Computed values

Within G0W0@ωB97X-D3(BJ)//ωB97X-D3(BJ), gaseous SnCl3(NC4H8) (name: trichloro(pyrrolidino)tin) (remark: not checked against measurements) is found to have a binding energy of occupied level 8 counted down from the HOMO, degenerate levels counted once of 13.5 eV, a binding energy of occupied level 9 counted down from the HOMO, degenerate levels counted once of 13.7 eV, a binding energy of occupied level 10 counted down from the HOMO, degenerate levels counted once of 13.9 eV, a binding energy of occupied level 11 counted down from the HOMO, degenerate levels counted once of 14.5 eV, a binding energy of occupied level 12 counted down from the HOMO, degenerate levels counted once of 15.4 eV and a binding energy of occupied level 13 counted down from the HOMO, degenerate levels counted once of 15.9 eV.
Within G0W0@ωB97X-D3(BJ)//ωB97X-D3(BJ), gaseous AlMe2(NH2) (name: amidodimethylaluminium) (remark: not checked against measurements) is found to have a binding energy of occupied level 8 counted down from the HOMO, degenerate levels counted once of 21.9 eV and a binding energy of occupied level 9 counted down from the HOMO, degenerate levels counted once of 26.0 eV.
gaseous Bi(vinyl)3 (name: trivinylbismuth) was studied in G0W0@ωB97X-D3(BJ)//ωB97X-D3(BJ) (remark: not checked against measurements), where its binding energy of occupied level 8 counted down from the HOMO, degenerate levels counted once equals 17.2 eV, its binding energy of occupied level 9 counted down from the HOMO, degenerate levels counted once equals 18.5 eV, its binding energy of occupied level 10 counted down from the HOMO, degenerate levels counted once equals 19.6 eV, its binding energy of occupied level 11 counted down from the HOMO, degenerate levels counted once equals 23.7 eV and its binding energy of occupied level 12 counted down from the HOMO, degenerate levels counted once equals 24.1 eV.
Within G0W0@ωB97X-D3(BJ)//ωB97X-D3(BJ), gaseous InMeF2 (name: difluoro(methyl)indium) (remark: not checked against measurements) is found to have a binding energy of occupied level 8 counted down from the HOMO, degenerate levels counted once of 25.8 eV, a binding energy of occupied level 9 counted down from the HOMO, degenerate levels counted once of 25.9 eV and a binding energy of occupied level 10 counted down from the HOMO, degenerate levels counted once of 34.6 eV.
gaseous SbH(NEtMe)2 (name: bis(ethylmethylamido)hydridoantimony) was studied in G0W0@ωB97X-D3(BJ)//ωB97X-D3(BJ) (remark: not checked against measurements), where its binding energy of occupied level 8 counted down from the HOMO, degenerate levels counted once equals 13.7 eV, its binding energy of occupied level 9 counted down from the HOMO, degenerate levels counted once equals 14.1 eV, its binding energy of occupied level 10 counted down from the HOMO, degenerate levels counted once equals 14.7 eV, its binding energy of occupied level 11 counted down from the HOMO, degenerate levels counted once equals 15.1 eV, its binding energy of occupied level 12 counted down from the HOMO, degenerate levels counted once equals 15.6 eV and its binding energy of occupied level 13 counted down from the HOMO, degenerate levels counted once equals 16.1 eV.
gaseous AlF2Cl (name: chlorodifluoroaluminium) was studied in G0W0@ωB97X-D3(BJ)//ωB97X-D3(BJ) (remark: not checked against measurements), where its binding energy of occupied level 8 counted down from the HOMO, degenerate levels counted once equals 25.9 eV and its binding energy of occupied level 9 counted down from the HOMO, degenerate levels counted once equals 37.0 eV.
Within G0W0@ωB97X-D3(BJ)//ωB97X-D3(BJ), gaseous AlMeCl2 (name: dichloro(methyl)aluminium) (remark: not checked against measurements) is found to have a binding energy of occupied level 8 counted down from the HOMO, degenerate levels counted once of 15.2 eV, a binding energy of occupied level 9 counted down from the HOMO, degenerate levels counted once of 22.7 eV and a binding energy of occupied level 10 counted down from the HOMO, degenerate levels counted once of 25.1 eV.
Within G0W0@ωB97X-D3(BJ)//ωB97X-D3(BJ), gaseous TeH(OtBu) (name: (tert-butoxo)hydridotellurium) (remark: not checked against measurements) is found to have a binding energy of occupied level 8 counted down from the HOMO, degenerate levels counted once of 14.2 eV, a binding energy of occupied level 9 counted down from the HOMO, degenerate levels counted once of 15.5 eV, a binding energy of occupied level 10 counted down from the HOMO, degenerate levels counted once of 16.0 eV, a binding energy of occupied level 11 counted down from the HOMO, degenerate levels counted once of 17.9 eV, a binding energy of occupied level 12 counted down from the HOMO, degenerate levels counted once of 20.2 eV and a binding energy of occupied level 13 counted down from the HOMO, degenerate levels counted once of 22.5 eV.
Within G0W0@ωB97X-D3(BJ)//ωB97X-D3(BJ), gaseous AsH2(SMe) (name: (methanethiolato)arsine) (remark: not checked against measurements) is found to have a binding energy of occupied level 8 counted down from the HOMO, degenerate levels counted once of 21.5 eV and a binding energy of occupied level 9 counted down from the HOMO, degenerate levels counted once of 24.4 eV.
Within G0W0@ωB97X-D3(BJ)//ωB97X-D3(BJ), gaseous InH2(iPr) (name: dihydrido(isopropyl)indium) (remark: not checked against measurements) is found to have a binding energy of occupied level 8 counted down from the HOMO, degenerate levels counted once of 15.3 eV, a binding energy of occupied level 9 counted down from the HOMO, degenerate levels counted once of 18.9 eV, a binding energy of occupied level 10 counted down from the HOMO, degenerate levels counted once of 22.2 eV, a binding energy of occupied level 11 counted down from the HOMO, degenerate levels counted once of 23.9 eV, a binding energy of occupied level 12 counted down from the HOMO, degenerate levels counted once of 24.3 eV and a binding energy of occupied level 13 counted down from the HOMO, degenerate levels counted once of 24.8 eV.
Within G0W0@ωB97X-D3(BJ)//ωB97X-D3(BJ), gaseous Ga(OEt) (name: ethoxogallium) (remark: not checked against measurements) is found to have a binding energy of occupied level 8 counted down from the HOMO, degenerate levels counted once of 20.2 eV, a binding energy of occupied level 9 counted down from the HOMO, degenerate levels counted once of 23.8 eV, a binding energy of occupied level 10 counted down from the HOMO, degenerate levels counted once of 25.9 eV, a binding energy of occupied level 11 counted down from the HOMO, degenerate levels counted once of 26.0 eV and a binding energy of occupied level 12 counted down from the HOMO, degenerate levels counted once of 29.9 eV.
Within G0W0@ωB97X-D3(BJ)//ωB97X-D3(BJ), gaseous SiMeCl3 (name: trichloro(methyl)silane) (remark: not checked against measurements) is found to have a binding energy of occupied level 8 counted down from the HOMO, degenerate levels counted once of 23.4 eV, a binding energy of occupied level 9 counted down from the HOMO, degenerate levels counted once of 25.4 eV and a binding energy of occupied level 10 counted down from the HOMO, degenerate levels counted once of 26.4 eV.
Within G0W0@ωB97X-D3(BJ)//ωB97X-D3(BJ), gaseous Al(NEt2) (name: (diethylamido)aluminium) (remark: not checked against measurements) is found to have a binding energy of occupied level 8 counted down from the HOMO, degenerate levels counted once of 15.4 eV, a binding energy of occupied level 9 counted down from the HOMO, degenerate levels counted once of 16.0 eV, a binding energy of occupied level 10 counted down from the HOMO, degenerate levels counted once of 16.2 eV, a binding energy of occupied level 11 counted down from the HOMO, degenerate levels counted once of 19.5 eV, a binding energy of occupied level 12 counted down from the HOMO, degenerate levels counted once of 20.3 eV and a binding energy of occupied level 13 counted down from the HOMO, degenerate levels counted once of 23.0 eV.
Within G0W0@ωB97X-D3(BJ)//ωB97X-D3(BJ), gaseous ZnCl(dmae) (name: chloro(2-dimethylaminoethoxo)zinc) (remark: not checked against measurements) is found to have a binding energy of occupied level 8 counted down from the HOMO, degenerate levels counted once of 13.5 eV, a binding energy of occupied level 9 counted down from the HOMO, degenerate levels counted once of 14.0 eV, a binding energy of occupied level 10 counted down from the HOMO, degenerate levels counted once of 14.1 eV, a binding energy of occupied level 11 counted down from the HOMO, degenerate levels counted once of 14.9 eV, a binding energy of occupied level 12 counted down from the HOMO, degenerate levels counted once of 15.0 eV and a binding energy of occupied level 13 counted down from the HOMO, degenerate levels counted once of 15.4 eV.
Within G0W0@ωB97X-D3(BJ)//ωB97X-D3(BJ), gaseous ZnMeF (name: fluoro(methyl)zinc) (remark: not checked against measurements) is found to have a binding energy of occupied level 8 counted down from the HOMO, degenerate levels counted once of 34.3 eV.
gaseous SnH(NMe2) (name: (dimethylamido)hydridotin) was studied in G0W0@ωB97X-D3(BJ)//ωB97X-D3(BJ) (remark: not checked against measurements), where its binding energy of occupied level 8 counted down from the HOMO, degenerate levels counted once equals 15.5 eV, its binding energy of occupied level 9 counted down from the HOMO, degenerate levels counted once equals 16.5 eV, its binding energy of occupied level 10 counted down from the HOMO, degenerate levels counted once equals 20.2 eV, its binding energy of occupied level 11 counted down from the HOMO, degenerate levels counted once equals 22.9 eV and its binding energy of occupied level 12 counted down from the HOMO, degenerate levels counted once equals 27.3 eV.